First-principles data

- tetragonal MgZr2Sn (I4/mmm): MACE-MPA-0 (machine-learned potential) bulk elastic modulus 96 GPa
- monoclinic La2NiAgZn (P21/m): DFT (PBEsol) bulk elastic modulus 59 GPa
- Sc2FeAg (P4/mmm): DFT-LDA bulk elastic modulus 114 GPa
- tetragonal Hf4Ta3NbN4 (I4mm): MACE-MPA-0 (machine-learned potential) bulk elastic modulus 257 GPa
- monoclinic Ti8ZnSb2 (C2/m): PET-MAD-S 1.6 (machine-learned potential) bulk elastic modulus 101 GPa
- orthorhombic TiMo11 (Cmmm): MACE-MPA-0 (machine-learned potential) bulk elastic modulus 294 GPa
- triclinic Ag2Ga2TeSe3 (P1): PET-OMat-S (machine-learned potential) bulk elastic modulus 28 GPa
- tetragonal Ba2SrMg (P4mm): MACE-MPA-0 (machine-learned potential) bulk elastic modulus 13 GPa
- monoclinic Sb2TeSe4 (C2/m): rev-vdW-DF2 bulk elastic modulus 14 GPa
- tetragonal HfTi2Ge2 (P4/mbm): PET-OMAD-S (machine-learned potential) bulk elastic modulus 127 GPa
- orthorhombic Nb2Al3Pt3 (Pmmn): r2SCAN meta-GGA bulk elastic modulus 186 GPa
- hexagonal Mn5Ni (P-62m): MEAM (force field) bulk elastic modulus 141 GPa
- TiCu5 (F-43m): r2SCAN meta-GGA bulk elastic modulus 158 GPa
- Ta2NbW6Al3 (Immm): r2SCAN meta-GGA bulk elastic modulus 226 GPa
- orthorhombic In4AlAsSb4 (Imm2): SevenNet-0+D3(BJ) (machine-learned potential) bulk elastic modulus 45 GPa
- cubic AuBiAs (P213): DFT (PBEsol) bulk elastic modulus 89 GPa
- monoclinic Ga3Al2P2As3 (C2): PET-OMat-S+D3(BJ) (machine-learned potential) bulk elastic modulus 75 GPa
- cubic MnBe3Se4 (P-43m): DFT (PBEsol) (remark: not the ground state) bulk elastic modulus 72 GPa
- orthorhombic HfTiC2 (Pmmn): PET-OMAD-S (machine-learned potential) bulk elastic modulus 244 GPa
- tetragonal Ta3W4Mo (P4/mmm): PET-OMAD-S (machine-learned potential) bulk elastic modulus 244 GPa
- monoclinic Cu3GaAl2Se6 (C2): DFT (PBEsol) bulk elastic modulus 73 GPa
- Al3BP4 (Cm): PET-MAD-S 1.6 (machine-learned potential) bulk elastic modulus 94 GPa
- monoclinic Sn2Ge11Si3 (Pm): DFT (PBEsol) bulk elastic modulus 67 GPa
- monoclinic ZrGe2N4 (Cc): SevenNet-0 (machine-learned potential) bulk elastic modulus 108 GPa
- tetragonal VPd7 (I4/mmm): MEAM (force field) bulk elastic modulus 208 GPa
- tetragonal Nb5Mn4Ru (P4/mmm): r2SCAN meta-GGA bulk elastic modulus 236 GPa
- ScV3Ir12 (Im-3m): PET-OMat-S (machine-learned potential) bulk elastic modulus 289 GPa
- trigonal V8Ga2C3N3 (P-3m1): PET-MAD-S 1.6 (machine-learned potential) bulk elastic modulus 195 GPa
- orthorhombic SrCaAg3 (Cmcm): DFT (PBEsol) bulk elastic modulus 42 GPa
- tetragonal V4Al5 (I4/mmm): PET-OMat-S (machine-learned potential) bulk elastic modulus 129 GPa
- tetragonal Ru4NiPt3Al8 (I4/mmm): SevenNet-l3i5 (machine-learned potential) bulk elastic modulus 183 GPa
- LiIn2BiS2 (I-4m2): PET-OMAD-S (machine-learned potential) bulk elastic modulus 35 GPa